anatase TiO$_2$ (101) (bulk I41/amd, free-standing slab, 6 cation layers), 2×1, no adsorbates, 1 Be_Ti + 1 V_O / 39 Å², dopants mid-film by r²SCAN+rVV10 (remark: not checked against measurements) -> site-averaged beryllium effective coordination number 3.9, average length of the bonds formed by beryllium 1.668 Å, avg. Be partial charge (Bader) 1.75 e, min. V_O–Be spacing 2.45 Å, mean Δ(bond vector) far from dopants 0.03 Å